Calculated properties

* Al2Ni8Mn in C2/m, monoclinic: r²SCAN total magnetic moment per atom 0.62 μB/atom
* YMnCo3B in P6/mmm: r²SCAN total magnetic moment per atom 0.00 μB/atom
* LiCeB3H12Cl in I-43m, cubic: r²SCAN total magnetic moment per atom 0.06 μB/atom
* CrI2·2H2O in C2/m: r²SCAN+U+rVV10 total magnetic moment per atom 0.44 μB/atom
* Ni3CoZr2Si4 in P-4m2, tetragonal: r²SCAN total magnetic moment per atom 0.00 μB/atom
* Be2CeKH8 in R-3m, rhombohedral: r²SCAN total magnetic moment per atom 0.00 μB/atom
* MoK2I2Cl4 in C2/m, monoclinic: r²SCAN+U+rVV10 total magnetic moment per atom 0.00 μB/atom
* AgMgLa3 in Cmcm, orthorhombic: r²SCAN total magnetic moment per atom 0.10 μB/atom
* In5TiSc4 in P4/mmm, tetragonal: r²SCAN total magnetic moment per atom 0.00 μB/atom
* FeKHBP2O9 in P-1, triclinic: r²SCAN+U total magnetic moment per atom 0.00 μB/atom
* TlCo2Br6 in C2/c: r²SCAN+U+rVV10 total magnetic moment per atom 0.00 μB/atom
* GaMn3N in Pm-3m, cubic: r²SCAN total magnetic moment per atom 0.70 μB/atom
* K3Ag2FeF9 in C2/m: r²SCAN+U total magnetic moment per atom 0.27 μB/atom
* Sr2BiRhO6 in C2/m: r²SCAN total magnetic moment per atom 0.00 μB/atom
* BaCa4Mg in Pmma: r²SCAN total magnetic moment per atom 0.02 μB/atom
* AcUPO2 in Cmcm: r²SCAN total magnetic moment per atom 0.00 μB/atom